Crystal	Space group	Theory	Remark	Result
Br5Cs2Li3	C2/m	a symmetry test for polarity (on r²SCAN+rVV10's structure)	-	intrinsic coercive electric field Ec 0.0 MV/cm
B8Ru3V	Pmm2	r2SCAN	-	V/N 8.8 Å³/atom
HfLiRbTe3	P21/m	r2SCAN	without LO-TO splitting	highest phonon wavenumber at q = 0 (without LO–TO splitting) 361 cm⁻¹
CdLi2MgSb2	P-4m2	an optimally tuned hybrid (PBE-based)	-	tuned fraction of short-range exact exchange 31.6 %; quadratic spread of the Wannier function used to tune the functional 3.95 Å²